Calculations on an Ag atom occupying a Si lattice site (Ag_Si) in 3C-SiC (3C polytype, charge +1, spin 1, about C3v symmetry, nucleus: C with 3 Si at 1.88 Å and 1 Ag at 2.13 Å, 3.45 Å from the atom with the most spin) with PBEsol on HSE06 geometries yield an isotropic ¹³C hyperfine coupling a of -0.05 MHz, an axial ¹³C hyperfine coupling b (A∥ = a + 2b) of -0.51 MHz and a net spin on the atom (in its Voronoi cell) of 0.040 electrons.
Calculations on a substitutional Nb atom (Nb_C) in cubic diamond (C) (charge 0, spin 1/2, about D2d symmetry, nucleus: C with 4 C at 1.52 to 1.55 Å, 3.95 Å from the atom with the most spin, mean of 8 alike) with r2SCAN on HSE06 geometries (remark: in a test radical the isotropic part was over 25% off the all-electron value) yield an isotropic ¹³C hyperfine coupling a of 2.29 MHz and an axial ¹³C hyperfine coupling b (A∥ = a + 2b) of 0.57 MHz.